rhombohedral SnHgNa$_2$Cl$_6$ [R3]; vdW-DF2; average electron effective mass: 1.25 m_e
monoclinic AuRbCsSb [P2$_1$/m]; PBEsol (remark: doubtful); average electron effective mass: 0.49 m_e
monoclinic Mg$_2$Sr$_3$BaSb$_2$As$_2$ [Cm]; PBEsol (remark: doubtful: two programs disagree under PBEsol); average electron effective mass: 0.34 m_e
orthorhombic Al$_3$NP$_2$ [C222]; r2SCAN; average electron effective mass: 0.25 m_e
BeZn5S4Se2 [P3m1]; r2SCAN; average electron effective mass: 0.20 m_e
KMg2BO3Br2 [R32]; PBEsol; average electron effective mass: 0.44 m_e
Pb4SSe2Te [R3m]; r2SCAN (remark: doubtful); average electron effective mass: 0.16 m_e
HgV2O6 [C2/m]; MS2 (remark: doubtful); average electron effective mass: 4.71 m_e
rhombohedral NiGeF$_6$ [R$\bar{3}$]; r2SCAN; average electron effective mass: 2.96 m_e
rhombohedral Pb$_4$SnSe$_4$Te [R3m]; r2SCAN+rVV10; average electron effective mass: 0.13 m_e
Mg2ZnCd3Se3Te3 [Cm]; r2SCAN; average electron effective mass: 0.15 m_e
monoclinic ZnBr$_3$ [C2]; r2SCAN (remark: doubtful); average electron effective mass: 6.24 m_e
trigonal Sc$_2$CF$_2$ [P$\bar{3}$m1]; LDA; average electron effective mass: 0.56 m_e
NaScSeTe [R3m]; mBEEF; average electron effective mass: 0.70 m_e
cubic CsRbO [F$\bar{4}$3m]; r2SCAN; average electron effective mass: 0.36 m_e
orthorhombic Cu$_2$LiNaS$_2$ [Imm2]; TASK; average electron effective mass: 0.26 m_e
CaZnSSe [P-4m2]; PBEsol; average electron effective mass: 0.22 m_e
rhombohedral Al$_3$InMg$_2$O$_8$ [R$\bar{3}$m]; PBEsol; average electron effective mass: 0.34 m_e
trigonal MgGeSe$_2$ [P$\bar{3}$m1]; vdW-DF3-opt2; average electron effective mass: 0.15 m_e
rhombohedral HfSc$_2$CaO$_6$ [R$\bar{3}$]; r2SCAN; average electron effective mass: 1.54 m_e
cubic PdLaSb [F$\bar{4}$3m]; PBEsol; average electron effective mass: 0.42 m_e
rhombohedral ZrLi$_2$Cl$_6$ [R$\bar{3}$]; rVV10 (remark: doubtful); average electron effective mass: 3.29 m_e
cubic RbCsSiH$_6$ [F$\bar{4}$3m]; r2SCAN; average electron effective mass: 0.45 m_e
tetragonal KFr$_2$H$_3$ [I4/mmm]; LDA+SOC; average electron effective mass: 0.53 m_e
orthorhombic Sn$_3$Si$_2$Ge [Imm2]; LDA; average electron effective mass: 0.15 m_e
cubic NbAlMg$_2$O$_6$ [Fm$\bar{3}$m]; N12-SX; average electron effective mass: 0.38 m_e
Ag2CdSiS2Se2 [Fmm2]; BEEF-vdW; average electron effective mass: 0.13 m_e
Li2BaZrO4 [I-42m]; MGGAC; average electron effective mass: 0.75 m_e
orthorhombic Al$_3$Ga$_2$N$_5$ [Imm2]; PBEsol; average electron effective mass: 0.25 m_e
rhombohedral MgGeO$_3$ [R32]; LDA; average electron effective mass: 0.32 m_e
monoclinic Pb$_2$Se$_3$S [Pm]; GLLB-SC; average electron effective mass: 0.62 m_e
orthorhombic GaLiSSe [I2$_1$2$_1$2$_1$]; PBEsol; average electron effective mass: 0.28 m_e